DFT results

(110)-oriented ordered MgS0.5Se0.5 surface (I-42d), 12.3 Å thick film by hybrid DFT (HSE06) → theoretical direct band gap 3.957 eV
(100)-oriented VTe4 surface (P4/mcc), 19.1 Å thick film by DFT (PBEsol) → mean nearest-neighbour distance 2.778 Å, geometric slab thickness excluding atomic radii 16.87 Å
(11-20)-oriented SrSnTeO6 surface (P312), 10.7 Å thick film by rVV10 → ionisation energy 6.90 eV
(11-20)-oriented ordered Mg0.25Hg0.5Zn0.25S surface (R3m), 10.1 Å thick film by HISS → theoretical energy gap 2.71 eV
MnC6N6H8O2 (C2/m), neutral O vacancy, 46-atom cell by hybrid DFT (HSE06) → theoretical maximum bandgap in the neighbourhood of the Fermi energy 4.670 eV, theoretical gap between the highest occupied and lowest unoccupied levels 4.670 eV, net spin magnetic moment per cell 10 Bohr magnetons, largest on-site spin moment 4.579 Bohr magnetons
(100)-oriented SrAu2Zn2 surface (P4/nmm), 9.0 Å thick film by DFT (PBEsol) → electron work function 3.64 eV
HfTi2Sb (P21/m) by PET-MAD-S 1.6 (machine-learned potential) → average volume per atom 19.5 A^3/atom
Fe2Pt3Ni (P4/mmm) by PET-OMat-S (machine-learned potential) → compression modulus 172 GPa
La3Pt4Ge4 (Immm) by DFT (r2SCAN) → length of lattice vector a 4.316 Å, unit-cell edge length b 4.366 Å, lattice parameter c 24.99 Å
(11-20)-oriented Ba2Pt6SiAs surface (R-3m), 13.4 Å thick film by rev-vdW-DF2 (remark: doubtful: it includes the strain energy of another functional's geometry) → specific surface energy 1.03 J/m2
MoAl5 (R-3c) by GAM → DOS within ~0.4 eV of EF 0.271 states/eV per atom
ordered MgZr0.5Ti0.5Ni2Bi2 (I-4) by hybrid DFT (HSE06) → theoretical energy gap 0.40 eV
CuH6N2Br (C2/c), Ge on the N site (Ge(N)), 1 of 12 replaced by HSE06+D3(BJ) (remark: doubtful) → net spin magnetic moment per cell 0.000 Bohr magnetons, largest on-site spin moment 0.000 Bohr magnetons
Ba2CdS3 (Pnma), Se substituting for S (site 1 of 3), 1 in 24 by GW (G0W0 from PBEsol) → theoretical maximum bandgap in the neighbourhood of the Fermi energy 3.042 eV, theoretical gap between the highest occupied and lowest unoccupied levels 3.042 eV
PbCdSn2Se2S2 (C2/m) by CAM-B3LYP (remark: doubtful: it includes the strain energy of another functional's geometry) → mixing enthalpy with respect to C2/m PbCdSn2Se4 and C2/m PbCdSn2S4 2.718 meV/atom
TaWMo2C4 (P3m1), B on the C site (B(C)) (next to 3 Ta and 3 W), 1 of 16 replaced by PET-OMat-S (machine-learned potential) → energy of substitution 0.92 eV